DFT results

compound  symmetry  case  theory  result
orthorhombic beryllium silicon nitride  Pna2$_1$  -1.6% isotropic strain within the (001) plane  r2SCAN  longest Be bond length in the first coordination shell 1.775 Å; out-of-plane strain normal to (001) 0.461 %
BeCdGeS3O  P1  (010) in-plane biaxial strain of +1%  r2SCAN  longest Be bond length in the first coordination shell 1.577 Å; out-of-plane strain normal to (010) -0.782 %